Calculated properties

| compound | space group | theory | remark | result |
|---|---|---|---|---|
| Zn2PdO3 | P42/mmc | r²SCAN | - | net magnetization 0.0 μ_B/atom |
| RbNbWO6 | Imma | the Bethe-Salpeter equation (on r2SCAN's bands) | - | total oscillator strength f_tot of the first bright exciton 0.63 per nm³; exciton singlet–triplet splitting 105.3 meV; polarization-maximized oscillator strength of the lowest bright excitonic transition 1.9 per nm³; Eb^BSE (lowest singlet exciton) 0.724 eV; first bright exciton energy above S1 297 meV; offset above S1 of the lowest singlet exciton that is not optically dark 206 meV |
| BC2N | Amm2 | r2SCAN+rVV10 with independent particles and HSE06's gap | - | high-frequency dielectric constant ε∞ in the independent-particle approximation 7.67; spread of the absorption onset energy E_onset between polarisations 0.34 eV; maximum theoretical power conversion efficiency (PCE) of a solar absorber layer 500 nm thick 21.7 % |
| MgAs2O4 | P21/c | r²SCAN | - | larger of the average electron and hole effective masses 5.01 mₑ; heavier-to-lighter carrier mean effective mass ratio 4.15 |
| CaPdCu2Zn2 | Amm2 | phonons alone in r2SCAN, at 300 K | - | electron λ_mfp (300 K, r2SCAN) 11.6 nm |
| CsMgP | P4/nmm | r²SCAN | - | electronic contribution to the dielectric constant from r2SCAN 5.89 |
| BiF3 (bismuth trifluoride) | P63/mmc | r²SCAN | - | electron DOS mass 8.95 mₑ; effective electron mass mn* in the direction of lowest mass 1.82 mₑ; effective electron mass mn* in the direction of largest mass 3.41 mₑ; vertical energy gap from the conduction band edge to the next band up 0.20 eV; m*_DOS,h 18.66 mₑ; effective hole mass mh* along the direction of smallest mass 0.62 mₑ |
| CaHgB4O8 | P-1 | HSE | without LO-TO splitting | ω_max(Γ) 1603 cm^-1 |